Within r2SCAN, one impact of a neutral 15 eV Ar atom on monoclinic-phase HfO2(-111) without adsorbates (incident along the normal, aimed at a point 0.1 Å from the highest atom, which is O, on a line that passes 0.10 Å from O at the top and 1.82 Å from Hf 0.9 Å below the top, slab at 0 K, at the moment of the greatest force on the projectile) (remark: not checked against measurements; one trajectory, not a mean) is found to have a potential energy V (zero for the slab at rest with the projectile far away) of 6.60 eV. One impact of a neutral 25 eV He atom on clean (100)-oriented tungsten surface (incident along the normal, on a line that passes 1.19 Å from W at the top and 1.11 Å from W 1.5 Å below the top, slab at 0 K, at the moment of the greatest force on the projectile) was studied in RPBE on r2SCAN geometries (remark: not checked against measurements; one trajectory, not a mean), where its potential energy V (zero for the slab at rest with the projectile far away) equals 20.58 eV. One impact of a neutral 25 eV Ar atom on F/Si(100)-(2×1) (two F per dimer, one on each atom) (incident along the normal, aimed at a point 0.1 Å from the highest Si atom, on a line that passes 0.59 Å from F 1.5 Å above the top and 0.10 Å from Si at the top, slab at 0 K, at the moment of the greatest force on the projectile) was studied in r2SCAN+rVV10 on r2SCAN geometries (remark: not checked against measurements; one trajectory, not a mean), where its potential energy V (zero for the slab at rest with the projectile far away) equals 8.43 eV. One impact of a neutral 6.8 eV Xe atom on clean (111)-oriented platinum surface (incidence angle 30° from the surface normal, impact parameters 1.38 and 1.86 Å to two top-layer Pt atoms, slab at 0 K, at peak force on the projectile) was studied in RPBE on r2SCAN geometries (remark: not checked against measurements; one trajectory, not a mean), where its potential energy V (zero for the slab at rest with the projectile far away) equals 3.95 eV. One impact of a neutral 5 eV O atom on bare Cu(111) (incident along the normal, aimed at a point 0.1 Å from the highest Cu atom, on a line that passes 0.10 Å from Cu at the top and 1.36 Å from Cu 2.1 Å below the top, slab at 0 K, at the moment of the greatest force on the projectile) was studied in r2SCAN+rVV10 on r2SCAN geometries (remark: not checked against measurements; one trajectory, not a mean), where its potential energy V (zero for the slab at rest with the projectile far away) equals 3.74 eV. One impact of a neutral 5 eV H atom on rearranged a-Si3N4 slab with NH2 and NH species (incident along the normal, on a line that passes 1.12 Å from N 4.2 Å below the top and 0.41 Å from Si 5.2 Å below the top, slab at 0 K, at the moment of the greatest force on the projectile) was studied in RPBE on r2SCAN geometries (remark: not checked against measurements; one trajectory, not a mean; a learned potential made the glass), where its potential energy V (zero for the slab at rest with the projectile far away) equals 3.93 eV. One impact of a neutral 5 eV Ar atom on graphite(0001) (incident at 60° from the normal, on a line that passes 1.79 Å from C at the top and 1.37 Å from C at the top, slab at 0 K, at the moment of the greatest force on the projectile) was studied in PBEsol on r2SCAN geometries (remark: not checked against measurements; one trajectory, not a mean), where its potential energy V (zero for the slab at rest with the projectile far away) equals 0.93 eV. One impact of a neutral 5 eV F atom on clean (0001)-oriented ruthenium surface (arriving at 90° to the surface plane, directed at a point 0.1 Å from the highest ruthenium atom, line of approach 0.10 Å from top Ru and 1.48 Å from Ru 2.0 Å down from the top, target at 0 K, as the force on the impinging particle reaches its maximum) was studied in r2SCAN (remark: not checked against measurements; one trajectory, not a mean), where its potential energy V (zero for the slab at rest with the projectile far away) equals 3.74 eV. Within HSE06 on r2SCAN geometries, one impact of a neutral 35 eV Ar atom on rearranged form of amorphous SiO2 with F (incident along the normal, on a line that passes 0.56 Å from F 1.4 Å below the top and 0.92 Å from Si 2.3 Å below the top, slab at 0 K, at the moment of the greatest force on the projectile) (remark: not checked against measurements; one trajectory, not a mean; a learned potential made the glass) is found to have a potential energy V (zero for the slab at rest with the projectile far away) of 11.59 eV.